At the LAK on r2SCAN geometries level, InAlP2 (P-4m2) doped with magnesium to 6.8×10²⁰ cm⁻³ (6.25% of the aluminum sites) (neutral dopants arranged periodically in an ordered alloy, fixed undoped r2SCAN cell, without spin-orbit interaction) (remark: not checked against measurements) shows a VBM shift upon doping, with host-core alignment of 0.047 eV, a band-unfolding weight of the VBM state of 98 %, a Mg contribution to the valence band maximum of 0.3 %, a ΔE_C on doping (host-core aligned) of 0.051 eV, a fraction of spectral weight preserved at the conduction band edge of 98 % and a magnesium character of the conduction band edge of 0.3 %.
At the DFT-PBEsol level, a single W adatom on two layers of pseudomorphic Ag on Ru(0001) (remark: the same calculation in r2SCAN+rVV10 missed its lab check on metal adatoms; the adatom is metastable, as it's lower once it enters or rearranges the surface; the adatom is partly embedded, or the surface buckles under it; the added element's arrangement is assumed) shows an E_ads (vs. isolated atom, negative = bound) of -2.856 eV.
According to RPBE//rev-vdW-DF2, SiHI(ads) → SiH(ads) + I(ads) on Ti5Si3(0001) with mixed Si/Ti termination (remark: not checked against measurements; the program warned about an electronic state) has a reaction energy relative to isolated adsorbed species, without coadsorbate interactions of -0.88 eV.
According to PBEsol on HSE06 geometries, an N dangling bond (backed by two Si) with Se in place of the N (charge 0; 5.6 Å into the amorphous Si3N4 from the interface; nearest its centre are Se at 0.0 Å, Si at 2.2 Å and Si at 2.2 Å) in a stack of SiO2 on Si3N4 (remark: atoms' shifts narrowly missed their lab check; one small model of the interface) has an initial-state defect-induced N 1s BE shift (mean of 3 atoms, 3.2 Å from the defect's centre, 3rd highest of 3 sorts there) of 0.01 eV, an initial-state N 1s BE shift due to the defect for the atom with the 2nd highest of 3 distinct values 3.2 Å from its center of 0.14 eV, an initial-state N 1s core-level shift (CLS) in binding energy due to the defect for a single atom at 3.2 Å from its centre (highest in value of 3 inequivalent sites there) of 0.26 eV, a defect-induced initial-state Si 2p core-level shift for one atom 3.4 Å from the defect center of 0.10 eV, a defect-induced initial-state Si 2p core-level shift for one atom 3.5 Å from the defect center of -0.12 eV and a defect-induced initial-state N 1s core-level shift for one atom 3.5 Å from the defect center of 0.05 eV.
According to r2SCAN ΔSCF, an O atom (neighbours Zn at 2.01 Å (which has 4 O), In at 2.10 Å (4 O), In at 2.23 Å (5 O), In at 2.28 Å (6 O)) in In-Ga-Zn oxide (amorphous, 2:1:2 metal atomic ratio) (melt-quench model no. 6, without defects) (remark: not checked against measurements; a learned potential made the glass) has an oxygen 1s core-level binding energy minus its mean value in the film without defects of 0.23 eV.
At the r2SCAN+rVV10 on rev-vdW-DF2 geometries level, an ordered monolayer of the amine C18H39N (R-NH2 → RNH2*, R = octadecyl) on bare Al(111) substrate (4.84 × 10¹⁴ molecules/cm², 1 per cell) (remark: not checked against measurements; a thicker slab binds a little more weakly) shows a reaction energy per molecule relative to the uncoated surface and gas-phase molecules (negative = favorable) of -2.03 eV.
At the harmonic transition-state theory on r2SCAN+rVV10//rev-vdW-DF2 level, the reaction AlH3(N(CH3)3)* → AlH2(N(CH3)3)* + H* on Al-terminated Al3Ti(110) precovered with 7.1 Br per nm² (lateral cell area: 1.4 nm²) (remark: the same calculation in rev-vdW-DF2 missed its lab check on clean surfaces' barriers; the surface itself rearranges; an adsorbed state may be short-lived; the layer has a lower arrangement that the search missed; the layer rearranges into a higher form than its reference, and a lower one may exist; the search may have missed a lower arrangement of the layer; may include a further rebuilding of the surface; may be too fast, as any rise to the separated fragments isn't counted) shows a log10 of the rate constant of the forward reaction in s⁻¹ at 200 °C of 9.8, a log10 of the rate constant of the forward reaction in s⁻¹ at 300 °C of 10.3 and a log10 of the rate constant of the forward reaction in s⁻¹ at 400 °C of 10.7.
At the DFT-HSE06 level, the N(O)-Li(i) complex in monoclinic HfO2 (P2_1/c, No. 14) (charge -1, spin 1/2, on the O site with 4 Hf at a mean 2.20 Å, about C1 symmetry, nucleus: Hf with 7 O at 2.04 to 2.26 Å, 5.76 Å from the atom with the most spin) (remark: hardly checked against measurements for such a metal; this charge is never the stable one; the orbital term is left out, and may be large; the isotropic part lacks core polarization) shows a ¹⁷⁷Hf A-tensor eigenvalue of smallest magnitude of 15.1 MHz, a ¹⁷⁷Hf HFC principal value A_ii (second largest in magnitude) of 16.5 MHz and a hafnium-177 hyperfine interaction tensor eigenvalue farthest from zero of 17.0 MHz.